Simulation summary

awaruite (Ni3Fe), rhodium atom occupying a nickel lattice site (RhNi), 1 in every 24 substituted
functional: DFT-PBEsol
remark: doubtful
net spin magnetic moment per cell: 37.28 Bohr magnetons

ScHfTe4 (P2/m), titanium atom occupying a hafnium lattice site (TiHf), 1 in every 4 substituted
functional: HSE06+D3(BJ)
near-Fermi-level density of states (DOS, window half-width ≈ 0.4 eV): 0.284 states/eV per atom

Ir5Rh4 (I4/mmm), (100) face, 12.1 Å thick film
functional: r²SCAN+SOC
near-Fermi-level density of states (DOS, window half-width ≈ 0.2 eV): 1.199 states/eV per atom

HfSnTe2 (P4mm)
functional: rev-vdW-DF2
remark: doubtful: the cell and its end members may not have kept one structure
mixing enthalpy with respect to P4/nmm HfTe and P4/nmm SnTe: 283.6 meV/atom

LaRhSb2 (P4/nmm), (101) surface, 12.0 Å film
functional: rev-vdW-DF2
remark: doubtful: it includes the strain energy of another functional's geometry
surface energy σ: 0.8 J/m2

Fe3Ga2 (R-3m), (11-20) face, 4.0 Å thick film
functional: DFT-HSE06
calculated band-gap energy: 0.0 eV

Mn2SnS4 (Cmmm)
functional: DFT-PBEsol
near-Fermi-level density of states (DOS, window half-width ≈ 0.4 eV): 0.234 states/eV per atom
maximum local spin moment: 4.102 Bohr magnetons

BaSr2Mg (C2/m), cadmium atom occupying a magnesium lattice site (CdMg), 1 in every 8 substituted
functional: DFT-HSE06
remark: doubtful: it includes the strain energy of another functional's geometry
substitution energy: -0.5 eV